[r2SCAN ΔSCF on r2SCAN+rVV10 geometries] AlN(0001), with three F for every four top Al atoms, Mo atom (bonded to 2 O and 2 Cl, and to F of the surface) of intact adsorbed MoO2Cl2, coverage 1.00 per nm² (remark: not checked against measurements; the slab has an unscreened polarization field; a bond of the surface opens; less sure, as electrons probably drifted into a level that the hole pulls down; less sure for a transition metal in a compound): core-level Mo 3d5/2 binding-energy shift (relative to Mo bonded to 2 O and 2 Cl in gaseous MoO2Cl2) = 0.25 eV, final-state (screening) part of the Mo 3d5/2 shift (relative to Mo bonded to 2 O and 2 Cl in gaseous MoO2Cl2) = -1.97 eV